Simulation summary

Crystal	Space group	Method	Average on-site harmonic force constant for uranium [N/m]	Average on-site harmonic force constant for boron [N/m]	Average on-site harmonic force constant for oxygen [N/m]
uranyl metaborate	C2/c	r2SCAN+rVV10	755	667	373